* Cu (Fm-3m), adsorbed atomic Br on the (100) surface, unreconstructed, with the step along [011], on the vicinal (9 -1 1) surface with terraces 11.4 Å wide, one Br per 7.6 Å of step, with Br in the terrace's middle, bonded to 2 Cu of the terrace: DFT (PBEsol) (remark: not checked against measurements; on a coarse k-mesh; may be a saddle) energy above its best site in the terrace's middle 0.23 eV